{"compound": "Mn5CrO8", "space_group": "P1, triclinic", "method": "PBE+U", "atomic volume [Å³/atom]": 11.6}
{"compound": "HfSn3Se8", "space_group": "P-3m1, trigonal", "method": "rev-vdW-DF2", "atomic volume [Å³/atom]": 26.7}
{"compound": "β-tin(II) fluoride", "space_group": "P212121, orthorhombic", "system": "uniaxially strained by -2% along [100]", "method": "rev-vdW-DF2", "E(ε) − E(0) [meV per atom]": 0.602, "uniaxial stress (+ tensile, − compressive) [GPa]": -0.242}
{"compound": "ErFeSn", "space_group": "P-62m, hexagonal", "method": "PBE", "formation energy from the elements [eV atom⁻¹]": -0.29}